First-principles data

According to DFT (r2SCAN), the Ir_Rh defect in RhPd₂ (space group I4/mmm) (1 in 9) has a ΔE_sub of 0.27 eV. According to r2SCAN+D3(BJ), the Ca_Mg defect (4-fold site) in Mg₂SiO₄ (magnesium orthosilicate) (space group Cmc2₁) (1 in 12) (remark: doubtful: it includes the strain energy of another functional's geometry) has a ΔE_sub of -0.31 eV. According to MACE-MPA-0 (machine-learned potential), Hf substituting for Sn in Sn2TiO4 (space group P42/mbc) (1 in 8) has a ΔE_sub of -2.75 eV. According to hybrid DFT (HSE06), the W_Nb defect (site 1 of 2) in Nb₄ZnAlC₂ (space group P6̄m2) (1 in 16) has a ΔE_sub of 1.22 eV. According to MACE-MPA-0 (machine-learned potential), the Se_S defect (4-fold site) in Pb₂CdS₃ (space group Imm2) (1 in 15) has a ΔE_sub of 0.04 eV. At the optB88-vdW level, the Pt_Al defect (site 4 of 7) in MoAl₄ (space group Cm) (1 in 24) (remark: doubtful: it includes the strain energy of another functional's geometry) shows a ΔE_sub of -0.86 eV. According to BLYP, the Ag_Au defect (site 2 of 3) in Sr₂Au₄CuSi₃ (space group P4̄m2) (1 in 12) (remark: doubtful: it includes the strain energy of another functional's geometry) has a ΔE_sub of 0.43 eV. According to DFT-PBEsol, the Zn_Al defect (site 3 of 4) in Al₄PAs₃ (space group Pmn2₁) (1 in 16) has a ΔE_sub of 1.38 eV. According to hybrid DFT (HSE06), As substituting for S (site 3 of 4) in Cd6ZnS4Se3 (space group R3m) (1 in 12) (remark: doubtful: a missing or small moment may come from starting with too little spin, or none) has a ΔE_sub of 2.71 eV. According to SevenNet-l3i5 (machine-learned potential), the O_N defect (next to 6 Ti) in ScTiSnN (space group P3̄m1) (1 in 8) has a ΔE_sub of -0.77 eV. At the MS1 level, the Pt_Ge defect (site 2 of 2) in Pd₂Ge (space group P31m) (1 in 9) (remark: doubtful: it includes the strain energy of another functional's geometry) shows a ΔE_sub of 2.47 eV. At the hybrid DFT (HSE06) level, the Pd_Ag defect (next to 3 In and 6 Sr) in SrAgIn (space group P31m) (1 in 9) shows a ΔE_sub of -1.01 eV. According to optB88-vdW, the Cl_S defect in WSeS (tungsten sulfoselenide) (space group P6̄m2) (1 in 8) (remark: doubtful: it includes the strain energy of another functional's geometry) has a ΔE_sub of 1.50 eV. At the hybrid DFT (HSE06) level, the O_N defect (site 4 of 6) in HfZr₄MoN₆ (space group P3m1) (1 in 24) (remark: doubtful: it includes the strain energy of another functional's geometry) shows a ΔE_sub of -1.53 eV. At the r2SCAN+rVV10 level, F substituting for N in Ti2AlN (space group P63/mmc) (1 in 8) shows a ΔE_sub of 1.09 eV. According to OFR2, Ir substituting for W in WAlO4 (space group C2/m) (1 in 6) (remark: doubtful: it includes the strain energy of another functional's geometry) has a ΔE_sub of 4.42 eV. According to DFT (LDA), the Y_Ti defect in 1T-titanium disulfide (space group P3̄m1) (1 in 9) (remark: doubtful: it includes the strain energy of another functional's geometry) has a ΔE_sub of 0.02 eV. According to MS1, the H_N defect in hexagonal tricobalt nitride (1 in 6) (remark: doubtful: it includes the strain energy of another functional's geometry) has a ΔE_sub of -0.82 eV. At the PET-MAD-S 1.6 (machine-learned potential) level, the Cd_W defect in delta-tungsten mononitride (1 in 18) shows a ΔE_sub of 0.78 eV. According to DFT-PBEsol, the Zn_Rh defect in MnRhCoGe (space group F4̄3m) (1 in 8) has a ΔE_sub of 1.47 eV. At the AM05 level, the Ti_Ca defect (17-fold site) in CaSi₃ (space group I4/mmm) (1 in 16) (remark: doubtful: it includes the strain energy of another functional's geometry) shows a ΔE_sub of 1.02 eV. At the r2SCAN+rVV10 level, the Na_Ca defect in SrCaSn₂O₆ (space group Pmn2₁) (1 in 4) (remark: doubtful: it includes the strain energy of another functional's geometry) shows a ΔE_sub of 5.42 eV. According to r2SCAN+SOC, the Pb_Al defect (site 2 of 3) in Ti₄TaAl₅ (space group P4/mmm) (1 in 20) (remark: doubtful: it includes the strain energy of another functional's geometry) has a ΔE_sub of 1.71 eV. According to DFT-PBEsol, the Hf_Zr defect (site 2 of 2) in Y₄Zr₃O₁₂ (space group P1̄) (1 in 6) (remark: doubtful: two programs disagree under PBEsol) has a ΔE_sub of -0.12 eV.